When Ti substituting for Cu in chalcopyrite CuBSe2 (I-42d) (1 in 8) is calculated with hybrid DFT (HSE06) (remark: doubtful: the moment doesn't fit the electron count, so bands are partly filled on this k-mesh), the calculated widest DOS gap near the Fermi level E$_F$ is 1.403 eV, the calculated E$_{LUMO}$ − E$_{HOMO}$ is 0.000 eV, the total magnetic moment per cell is 2.75 μB and the maximum site-projected spin moment is 1.698 μB.
When iodine on the tellurium site (ITe) (next to 3 Ca and 3 Y) in CaY$_2$Te$_3$ (P$\bar{3}$m1) (1 out of 27) is calculated with DFT (r2SCAN), the electronic density of states near the Fermi level (within about 0.4 eV) is 0.391 states/eV per atom.
We ran MACE-MPA-0 (machine-learned potential) on ordered Na$_{0.5}$Li$_{0.5}$VSe$_{1.25}$S$_{0.75}$ (Cm) and found that its formation energy per atom is -0.90 eV per atom.
We ran DFT (LDA) on Mo5RuAgAl (Pmm2) (remark: doubtful: the average over energy may be far from the value at the Fermi level itself, and can even change the other way) and found that its electronic density of states near the Fermi level (within about 0.4 eV) is 0.631 states/eV per atom.
When a neutral selenium-on-tellurium antisite (SeTe) (site 4 of 6) in a sheet of Bi$_5$SbSe$_3$Te$_6$ (periodic cell with 30 atoms) is calculated with hybrid DFT (HSE06) (remark: doubtful), the ionization energy is 5.82 eV.
We ran DFT (r2SCAN) on a neutral gallium vacancy (VGa) (site 3 of 3) in ZrCu$_6$Ga$_6$ (C2/m) (periodic cell with 26 atoms) and found that its maximum atomic displacement in the host lattice is 0.175 Å.
When a sheet of Hf4TiSSe9 (Cm) (1 layer) is calculated with rVV10, the calculated minimum direct band gap is 0.209 eV.
When platinum on the rhodium site (PtRh) (next to 1 As, 2 Rh and 5 Sn) in Rh$_4$Sn$_3$As (Pm) (1 out of 16) is calculated with DFT-PBEsol, the electronic density of states near the Fermi level (within about 0.4 eV) is 0.414 states/eV per atom.
We ran DFT (r2SCAN) on ordered Ba$_{0.5}$Sr$_{1.5}$MgS$_2$Br$_2$ (Amm2) (remark: doubtful: the cell and its end members may not have kept one structure) and found that its enthalpy of mixing ΔH$_{mix}$ from the I4/mmm end members Ba$_2$MgS$_2$Br$_2$ and Sr$_2$MgS$_2$Br$_2$ is 2.206 meV/atom.
When the (10-10) surface of Ta4Nb5 (P-3m1) (4.0 Å film) is calculated with DFT (r2SCAN), the surface energy per unit area is 2.64 J/m².
We ran hybrid DFT (HSE06) on a (100)-oriented surface of BaPd$_2$InGe (P4/nmm) (4.5 Å thick film) and found that its vacuum work function is 3.05 eV.
We ran hybrid DFT (HSE06) on Sr3Au2 (R-3) and found that its electronic density of states near the Fermi level (within about 0.4 eV) is 0.564 states/eV per atom.
We ran DFT (r2SCAN) on RuCo$_2$Ni$_2$ (C2/m) and found that its unit cell dimension a is 8.395 Å, its lattice parameter b is 2.496 Å, its unit cell dimension c is 6.191 Å, its ρ is 9.844 g/cc, its ⟨d$_{NN}$⟩ is 2.461 Å and its ∠(a, c) of the conventional cell is 119.0 degrees.
When a neutral As vacancy (site 1 of 4) in Ga2PAs (P1) (32-atom cell, from the pure elements) is calculated with DFT (r2SCAN), the E$_{form}$ is 3.83 eV.
When BaAg$_2$SiSe$_2$Te$_2$ (Fmm2) is calculated with hybrid DFT (HSE06), the calculated energy band gap is 1.27 eV.
When a (11$\bar{2}$0)-oriented surface of La$_2$IrAg (R$\bar{3}$m) (6.3 Å thick film) is calculated with SevenNet-0 (machine-learned potential) (remark: doubtful: the cells may differ in a second way, such as a distortion that only some of them made, so their differences needn't come from the stated change), the surface energy per unit area is 0.72 J/m².
When a (111)-oriented surface of L12 Fe$_3$Ni (Pm$\bar{3}$m) (8.0 Å thick film) is calculated with rVV10, the electronic density of states near the Fermi level (within about 0.2 eV) is 1.362 states/eV per atom, the spin polarization near E$_F$ is -18.43 % and the maximum site-projected spin moment is 2.581 μB.
We ran DFT-PBEsol on a (100)-oriented surface of EuHfS$_3$ (Pnma) (14.1 Å thick film) and found that its electronic density of states near the Fermi level (within about 0.2 eV) is 1.231 states/eV per atom, its spin polarization near E$_F$ is 90.50 % and its maximum site-projected spin moment is 6.751 μB.
We ran AM05 on cadmium on the indium site (CdIn) in YSc$_2$InN$_4$ (Cmmm) (1 out of 6) (remark: doubtful: it includes the strain energy of another functional's geometry) and found that its substitution energy is 1.78 eV.
We ran DFT-PBEsol on ordered Ga$_{0.6}$Al$_{0.4}$P$_{0.2}$Sb$_{0.8}$ (R3m) (remark: without LO-TO splitting) and found that its highest phonon wavenumber at q = 0 (without LO–TO splitting) is 341 cm-1.
We ran hybrid DFT (HSE06) on antimony on the arsenic site (SbAs) (next to 1 Al, 1 Ga and 2 In) in InGaAlAs$_3$ (C2) (1 out of 18) and found that its calculated widest DOS gap near the Fermi level E$_F$ is 1.235 eV and its calculated E$_{LUMO}$ − E$_{HOMO}$ is 1.235 eV.
We ran DFT (r2SCAN) on the (110) surface of MgY3Pd2CuAl2 (Amm2) (3.8 Å film) and found that its ⟨d$_{NN}$⟩ is 2.604 Å, its film thickness measured between the outermost atomic centers is 3.590 Å and its shortest interatomic distance is 2.497 Å.
When SrAu2SiTe3Se (P1) is calculated with DFT (r2SCAN) (remark: doubtful: two programs disagree under PBEsol), the isotropic aggregate V$_S$ is 1.186 km s⁻¹ and the Debye temperature from elastic constants is 125.4 K.
We ran BLYP on Sb substituting for Te (site 1 of 3) in Pb3SnSeTe3 (R3m) (1 in 12) (remark: doubtful: the cells may differ in a second way, such as a distortion that only some of them made, so their differences needn't come from the stated change) and found that its calculated widest DOS gap near the Fermi level E$_F$ is 0.429 eV.